Simulation summary

| Crystal | Case | Method | Remark | Difference of the Hf 4f binding energy from that of gaseous HfF4 (the solid's counted from the Fermi level, and the gas's from the vacuum level) [eV] |
|---|---|---|---|---|
| (010)-oriented monoclinic HfO2 between two (001)-oriented TiN electrodes with O added at an areal density of 3.7 nm⁻² | mean line of the regular Hf atoms 3 to 5.5 Å from the metal in the monoclinic HfO2(010) in a stack | PBEsol ΔSCF on r²SCAN geometries | one small model of the interface; the oxide's binding energies are probably too high | -8.42 |